Computed values

PBEsol+U predicts that Cs3CuF5 [P4/mbm] has a largest local magnetic moment (spin contribution) of 0.709 Bohr magnetons. PBE+D3(BJ) gives BiCl₃ [P-31m] (remark: without LO-TO splitting) a maximum zone-center phonon frequency (no LO-TO splitting) of 238 cm^-1. MACE-MPA-0+D3(BJ) (machine-learned potential) predicts that HfZrS3Se [P3m1] (+1.2% biaxial strain in the (0001) plane) has a minimum optical phonon frequency ω_min at the Γ point (imaginary modes negative) of 22.45 cm^-1. PBE predicts that NaYVO₄ [I4mm] has an E_form of -2.63 eV per atom. PBEsol gives YAlN₂ [P4/mmm] a theoretical band gap of 0.50 eV. PBEsol predicts that Mn₃Rh₃Sn₂ [P4mm] has an E_form of -0.09 eV per atom. TPSS gives CSi₇ [Pm] (uniaxially strained by -4.5% along [100]) a theoretical band gap of 0.00 eV. LAK predicts that a sheet of In2SeS (remark: doubtful) has an electron affinity of 4.35 eV. WC gives CdSn₂Se₂Te [C2] a density of states within about 0.4 eV of the Fermi energy of 0.162 states/eV per atom. PBEsol predicts that Ta₃WC₄ [R-3m] (under 10 GPa pressure) has a density of states within about 0.2 eV of the Fermi energy of 0.327 states/eV per atom. PBE0 predicts that Sc₃AlN₄ [Cmmm] has a theoretical smallest direct gap of 1.938 eV. r2SCAN+rVV10 gives B2 MnPt [Pm-3m] (remark: not the ground state) a largest local magnetic moment (spin contribution) of 4.105 Bohr magnetons. Experiment gives MnPt (P4/mmm) an ordered moment of 4.3 μB (for Mn, neutron diffraction).